compound & symmetry & system & theory & result & measured \\
\hline
ZnCd4Se5 & Cm & - & LDA & hole mass (harmonic mean over directions) 0.158 m_e & - \\
baddeleyite-type NbNO(010) & No. 14 & 7.5 Å film & PBEsol & ionization potential 3.1 eV & - \\
bcc Fe(001) & - & 7.0 Å film & PBE & work function 3.4 eV & work function = 4.4 eV ((001) face, approximate value) \\
tetragonal Mg1 O5 Zn4 & No. 82 & neutral vacant Zn site, 30-atom cell, from the pure elements & MACE-MPA-0 (machine-learned potential) & defect formation energy 4.5 eV & - \\